Crystal	Space group	System	Theory	Remark	Result
tetragonal SrTiO3	I4/mcm	interstitial H, charge +1, atom: Sr with 1 H at 2.43 Å and 12 O at 2.57 to 3.03 Å, 2.4 Å from the defect	r2SCAN ΔSCF	such values missed their lab check, which had only other elements	ΔE_B(Sr 3d) relative to the perfect crystal -0.06 eV; initial-state contribution to the Sr 3d core-level shift relative to the perfect crystal -0.03 eV; ΔE_B(Sr 3d) due to final-state effects (vs. the pristine host) -0.03 eV
bare Mo(110)	-	C atom (in C12H11Mo; bonded to H, 2 C and Mo, and to Mo of the surface; C-C 1.43 to 1.45 Å, C-Mo 2.22 Å, C-surface Mo 2.35 Å) of reacted Mo(C6H6)2 (split into C12H11Mo (on Mo) and H (on Mo)), coverage 0.89 per nm²	PBEsol ΔSCF on r2SCAN+rVV10 geometries	not checked against measurements; other products may be lower	core-level C 1s binding-energy shift (relative to C bonded to H, 2 C and Mo in gaseous Mo(C6H6)2, after adding the adsorbate-free surface's work function) -0.55 eV
dissociation of adsorbed NH into adsorbed H and N on NH-covered Rh(111) (precoverage 7.9 nm⁻²)	-	1.01 nm² surface supercell	rev-vdW-DF2	the layer rearranges into a higher form than its reference, and a lower one may exist	N-H bond length in the transition state (breaking bond) 1.48 Å; imaginary frequency of the transition state (magnitude, rigid slab) 1060 cm^-1; net atomic Bader charges summed over the adsorbate in the transition state -0.59 e; ZPVE correction to the forward barrier height -0.17 eV
Si2N2O	Cmc21	Sb on Si's site, charge 0, spin 1/2, about C1 symmetry, nucleus: Si with 1 O at 1.64 Å and 3 N at 1.71 to 1.73 Å, 3.09 Å from the atom with the most spin	r2SCAN on HSE06 geometries	the isotropic part lacks core polarization	²⁹Si Fermi contact term 9.47 MHz; b(²⁹Si) (A∥ = a + 2b) -0.89 MHz
(0001)-oriented β-Si3N4 with surface concentrations of 6.0 × 10¹⁴ NH2/cm² and 6.0 × 10¹⁴ NH/cm²	-	C atom (in C2H7GaN; bonded to 3 H and C) of the adsorbed product of the step N-GaEt2* + NH3 → N-GaEt(NH2)* + C2H6 (earlier: GaEt3 binds at N-H and loses Et as C2H6), surface coverage 0.67 nm⁻²	PBEsol ΔSCF on r2SCAN+rVV10 geometries	its lab check passed, but had no case like this; the product may have lower forms	carbon 1s ionisation energy referred to the adsorbate-free surface's vacuum level after calibration against a single measured line 288.89 eV
Hf2SnC MAX phase	P63/mmc	r2SCAN structure	HSE06 + Boltzmann transport with a constant relaxation time	the same calculation in r2SCAN missed its lab check on Hall coefficients for a constant mean free path	low-field Hall coefficient R_0 for H ∥ a at T = 295 K -2.87 ×10⁻¹⁰ m³/C; R_H (ordinary, B → 0, B ∥ c, T = 295 K, negative if electron-like) -0.797 ×10⁻¹⁰ m³/C; ordinary Hall coefficient R_0 in the weak-field limit at 295 K, averaged over directions (negative for electron-like carriers) -2.18 ×10⁻¹⁰ m³/C
interstitial H in amorphous In-Ga-Zn oxide (In:Ga:Zn = 4:1:1)	-	mean over sites	HISS	a learned potential made the glass; not checked against measurements; leaves out levels buried in the valence band, so may be too shallow; some of its traps are shallow in r2SCAN, and may ionise in a larger cell	filled Kohn-Sham defect level relative to the conduction band minimum (charge -1, as a hydroxyl beside two trapped electrons) -1.12 eV
low quartz (SiO2)	-	Sn(Si)-V(O) pair, charge -1, spin 1/2, about C1 symmetry, nucleus: Sn with 3 O at 2.02 to 2.04 Å, part of the defect and with the most spin	r2SCAN on HSE06 geometries	-	Voronoi spin population of the atom 0.339 electrons
hydrogenated a-SiC containing 42 atom % H (Si40C44H60 supercell)	-	reaction Si-CH3 + H2 → Si-H + CH4 of one molecule with one Si-CH3 bond, at the bond giving the lowest saddle point located	rev-vdW-DF2 on r2SCAN+rVV10 geometries	barely checked against measurements; the glass is a bond-switching model; probably about 0.2 eV too low, to judge by coupled cluster on molecules	activation energy relative to the molecule's lowest-energy state next to the bond 2.00 eV
low-density non-crystalline InGaZnO4 (mass density 4.75 g/cm³)	-	O atom (neighbours Ga at 1.84 Å (which has 4 O), Zn at 1.89 Å (3 O), In at 2.09 Å (4 O); 2.82 Å from the defect) at an O vacancy (charge +2; the missing O was bonded to 1 In, 1 Ga and 1 Zn; nearest metals In at 2.3 Å, Zn at 2.4 Å, Ga at 2.7 Å, Zn at 2.9 Å and Zn at 3.5 Å)	LAK with a full core hole on r2SCAN geometries	such values missed their lab check; a learned potential made the glass; includes a lasting rearrangement of the glass	shift in the O K-edge absorption threshold with respect to the same atom without the defect 0.19 eV; shift in the center of gravity of the O K-edge absorption relative to the same atom without the defect -0.06 eV
HfIrGe	Pnma	geometry optimized at the r²SCAN level, axis convention b < a < c	r2SCAN	-	ballistic conductance per unit area across the (001) plane 0.438 ×10¹⁵ S/m²; ballistic conductance per unit area across the (100) plane 0.357 ×10¹⁵ S/m²; ballistic conductance per unit area across the (010) plane 0.380 ×10¹⁵ S/m²; ballistic conductance per unit area across the (110) plane 0.366 ×10¹⁵ S/m²; ballistic conductance per unit area across the (101) plane 0.409 ×10¹⁵ S/m²; ballistic conductance per unit area across the (011) plane 0.410 ×10¹⁵ S/m²
interstitial H2 molecule in amorphous In-Ga-Zn oxide (In:Ga:Zn = 2:1:1)	-	sites beside voids, averaged	HSE06 + transition-state theory with r2SCAN prefactors	a learned potential made the glass; not checked against measurements	decimal logarithm of the lowest-barrier H2 hopping rate per second at 100 °C, charge 0 -0.7; decimal logarithm of the lowest-barrier H2 hopping rate per second at 250 °C, charge 0 3.1; decimal logarithm of the lowest-barrier H2 hopping rate per second at 400 °C, charge 0 5.2
Σ3 (111)[1-10] symmetric tilt grain boundary in L12 Al3Sc	-	-	r2SCAN	not checked against measurements	separation energy 2.64 J m⁻²
reaction [Mn(H2O)6]²⁺ + CH2N5⁻ ⇌ [Mn(CH2N5)(H2O)5]⁺ + H2O in aqueous solution	-	ligand, in any protonation state: 5-aminotetrazolate	ωB97M-V/SMD//B3LYP-D4 with 12 explicit outer waters	this method missed its lab check; the method's mean absolute error on like measurements is 1.8 log units	decadic logarithm of the complexation constant at 25 °C 3.4; Δ_rG° at 25 °C -19.1 kJ/mol
isolated system of one neutral carbon atom and one neutral tellurium atom	-	most stable electronic state found, E = 0 for the dissociated atoms	scalar-relativistic LDA	not checked against measurements	E_int at R = 0.45 Å 901.9 eV; E_int at R = 0.5 Å 673.7 eV; E_int at R = 0.6 Å 384.0 eV; E_int at R = 0.7 Å 227.6 eV; E_int at R = 0.8 Å 141.0 eV; E_int at R = 0.9 Å 90.31 eV
wurtzite Zn0.67Mg0.33O with Y on 12.5% of the cation sites and compensating vacancies on 6.25% of the cation sites	-	stress-free, one quasi-random Zn23Mg16Y6O48 cell	r2SCAN+rVV10	not checked against measurements	stiffened longitudinal acoustic velocity along c 6.04 km s⁻¹
amorphous SiBCN with 8% H (modelled as Si28B24N54C8H10)	-	reaction Si-N + NH3 → Si-NH2 + H-N of one molecule with one Si-N bond, at one 1.75 Å bond picked as typical, with the attacked Si bonded to 4 N, and the leaving N to 3 Si at angles of 99° and 125° to the bond	r2SCAN+rVV10	the glass is a bond-switching model; this glass's gap and easiest reactions may be those of defects	ZPE correction to the energy of the reactant complex (relative to the isolated molecule and pristine glass) 0.05 eV
a shorted capacitor of tetragonal (P4mm) PbTiO3 (001) between Pt(001) electrodes	-	17 cation planes thick, ending in TiO2, fcc Pt strained to fit the film, abrupt single-domain model, with Zr in place of all the outermost cations at its top interface, polarized toward the top interface	TASK on r2SCAN+rVV10 geometries	not checked against measurements; a band edge is near the Fermi level in r2SCAN+rVV10, so carriers may spill into the film	Φ_n(top interface) − Φ_n(stoichiometric top interface) 1.59 eV
the reaction 4 CoAl(s) + [Al(N(CH3)2)3]2(g) → 6 AlN(s) + 4 Co(s) + 3 C(s) + 9 CH4(g)	-	-	r2SCAN+rVV10//rev-vdW-DF2	this method missed its lab check, putting depositions too far uphill	reaction energy without zero-point or thermal corrections -15.72 eV; reaction Gibbs energy at 200 °C with all gaseous species at partial pressures of 1 bar -21.23 eV; reaction Gibbs energy at 300 °C with all gaseous species at partial pressures of 1 bar -22.20 eV; reaction Gibbs energy at 400 °C with all gaseous species at partial pressures of 1 bar -23.15 eV
La-doped wurtzite Al0.67Sc0.33N with La on 16.7% of cation sites	-	(0001) film, -3% biaxial strain, Al24Sc16La8N48 SQS cell, homogeneous polarization switching via the h-BN-like structure	r2SCAN+rVV10	not checked against measurements	polarisation switching barrier 379.0 meV per formula unit; total energy change on polarization reversal with the dopant configuration frozen 1.1 meV per formula unit; c-axis spontaneous polarization, half the polarization change on switching 112.7 μC cm⁻²
anatase TiO2 co-doped with 1 Y on Ti and 1 Cl on O sites per 16 formula units	-	stress-free Pm cell, most stable ordering found, in the frame of the ideal anatase cell with a ≤ b	LDA	not checked against measurements; the cell is polar, so this may be a frozen ferroelectric's response; its symmetry isn't settled; one mode may be slightly unstable; includes local shifts around the defects	ionic polarization calculated from formal charges 3.6 μC cm⁻²
dipolar dissociation (DD) channel e⁻ + SbOF2 → F⁻ + [SbOF]⁺ + e⁻ (gas phase)	-	-	r2SCAN-D4//ωB97X-D3(BJ)	not checked against measurements	thermochemical threshold at 0 K 10.12 eV
amorphous MgAl2O4 network	-	reaction Mg-O + H2O → Mg-OH + H-O of one molecule with one Mg-O bond, site: one bond selected for low TS energy, length: 1.97 Å, attacked Mg neighbours: 5 O, leaving O neighbours: 1 Al + 2 Mg, angles to the bond at O: 94°, 137°	r2SCAN+rVV10	a learned potential made the glass; other bonds change too; the molecule falls apart with no barrier; the attacked bond doesn't fully break	ΔE_ZPE for the reaction (starting from the free gas and the empty glass) 0.12 eV
4H-SiC	-	point defect B(Si), 4H polytype, charge -1, C3v symmetry, local vibrational mode: the 2nd highest of 3, 2-fold degenerate, in a phonon gap	RPBE at r2SCAN's lattice	its lab check passed, but had no case like this	harmonic vibrational frequency 693 cm^-1